Simulation summary

According to LAK on r2SCAN geometries, an O atom (bonded to 2 Ga and 1 Zn; 3.67 Å from the defect) at an O vacancy with one H 2.8 Å away (charge -1; as H on metal; the missing O was bonded to 2 Ga and 1 Zn; the metals nearest to the vacant site are Ga at 1.5 Å, Zn at 1.9 Å, Ga at 2.1 Å, Zn at 3.3 Å and Ga at 3.4 Å) in amorphous Ga-Zn-O with Ga:Zn = 1:1 (remark: such values missed their lab check; a learned potential made the glass; metals trap two of the electrons) has a quadrupole coupling C_Q of ¹⁷O of 5.43 MHz.